{"compound": "InGaZnO4 in the amorphous state", "system": "Zn atom (neighbours O at 1.91, 2.06, 2.06 and 2.22 Å; H at 1.61 Å; nearest metal In at 2.94 Å; 1.61 Å from the defect) at interstitial H (charge 0; as H on metal; nearest metals Zn at 1.6 Å, In at 2.0 Å, Zn at 2.5 Å, Zn at 2.7 Å and Ga at 3.0 Å)", "method": "LAK on r2SCAN geometries", "remark": "a learned potential made the glass; the structure isn't a minimum in HSE06; this form is never the stable one in HSE06", "atomic s spin population ρs in the PAW sphere [electrons]": -0.001, "atomic p spin population (PAW sphere) [electrons]": -0.006, "atomic d spin population ρd within the PAW radius [electrons]": 0.094}